crystal; symmetry; method; remark; energy of mixing from HgMg2Se2Te and HgMg2S2Te in the P3m1 structure [meV/atom]
Hg3Mg6Se4S2Te3; Cm; B3PW91; doubtful: it includes the strain energy of another functional's geometry; 0.134